ordered In$_{0.75}$Al$_{0.25}$As$_{0.5}$Sb$_{0.5}$ (space group No. 42), neutral As$_{Al}$ defect, 32-atom host supercell, chemical potentials taken from the elemental phases by MS-B86bl (remark: doubtful: it includes the strain energy of another functional's geometry) → ΔE$_f$ 1.79 eV
Al1 Ga6 N8 Y1 (space group No. 111), neutral V$_{N}$ defect (next to 3 Ga and 1 Y), 32-atom host supercell, chemical potentials taken from the elemental phases by optPBE-vdW (remark: doubtful: it includes the strain energy of another functional's geometry) → ΔE$_f$ 2.62 eV
NbIr2Rh (space group P4/mmm), neutral C interstitial, 32-atom cell, from the pure elements by DFT-PBEsol → ΔE$_f$ 1.38 eV
ordered CuIn$_{0.75}$Al$_{0.25}$O$_2$ (space group No. 164), neutral V$_{In}$ defect (site 2 of 2), 48-atom host supercell, chemical potentials taken from the elemental phases by DFT-PBEsol → ΔE$_f$ 5.91 eV
C3 Ge7 Sn2 (space group No. 8), neutral V$_{Ge}$ defect (site 2 of 7), 48-atom host supercell, chemical potentials taken from the elemental phases by DFT (LDA) (remark: doubtful: it includes the strain energy of another functional's geometry) → ΔE$_f$ 2.12 eV
BaAuIn2Si (space group I4mm), neutral Si-on-Au antisite, 25-atom cell, from the pure elements by DFT-PBEsol → ΔE$_f$ 1.27 eV
Zr5P2Se4 (space group C2/m), neutral P-on-Zr antisite (site 3 of 3), 33-atom cell, from the pure elements by rVV10 → ΔE$_f$ 3.52 eV
Pt2SSe3, neutral Se vacancy (site 6 of 6) in a sheet, 36-atom cell, from the pure elements by hybrid DFT (HSE06) → ΔE$_f$ 2.21 eV